Ca₃SSe₂ (space group P-3m1) was studied in DFT-PBEsol, where its mean electron effective mass equals 0.38 m_e.